Crystal  Case  Functional  Minimum Cl-Ti distance between adsorbate Cl and surface Ti [Å]  Minimum Zr-N distance between adsorbate Zr and surface N [Å]  Largest Δr(Zr–Cl) upon adsorption [Å]
clean TiN(100) with adsorbed ZrCl4  undissociated, 0.86 molecules/nm²  r²SCAN+rVV10  2.58  2.07  0.164